| Compound | Symmetry | Case | Functional | Remark | Result |
|---|---|---|---|---|---|
| MgCd2Te3 | Imm2 | - | PET-MAD-S 1.6 (machine-learned potential) | - | Hill-averaged shear modulus GH 11.26 GPa; Hill-averaged Young's modulus 30.67 GPa; νH 0.362; speed of sound (longitudinal, polycrystalline) 3.214 km/s; polycrystalline shear wave velocity 1.493 km/s; elastic Debye temperature θD 153.6 K |
| Co7Au2 | P-31m | on the lattice of Pd7Au2 | DFT (LDA) | - | density of states within about 0.2 eV of the Fermi energy 1.120 states/eV per atom; spin polarization around the Fermi energy -68.85 %; maximum local spin moment 1.834 Bohr magnetons |
| tetragonal tungsten bronze K3Li2Nb5O15 | P4/mbm | (110) plane strained biaxially by -1.5% | PET-OMat-S+D3(BJ) (machine-learned potential) | - | strain energy 6.662 meV per atom; average in-plane stress (tensile positive) -5.528 GPa |
| Zr2MnRh | Cmmm | - | MACE-MPA-0 (machine-learned potential) | - | wavenumber of the lowest-lying optical phonon at the Brillouin zone centre (negative if imaginary) 91.76 cm⁻¹ |
| SnPbGe3Si | Cc | - | WC | doubtful: it includes the strain energy of another functional's geometry | ΔE relative to the Cm ordered structure (71% unlike pairs) 0.382 meV per atom |
| CdHg5S2Se4 | P1 | - | revM11 | - | theoretical band gap Eg 4.40 eV |
| HfN | P63/mmc | P63/mmc starting geometry | vdW-DF-cx | - | density of states within about 0.2 eV of the Fermi energy 0.263 states/eV per atom |
| La2Pd2ZnCd | P-3m1 | - | DFT-PBEsol | - | volume per atom 22.5 Å³/atom |